Q: What does r2SCAN give for a defect pair of a Li interstitial and Lu substituting for Hf in monoclinic HfO2 (charge 0)?
A: The Q_O (Bader, single atom at r = 5.6 Å from the defect centre) is -1.35 e.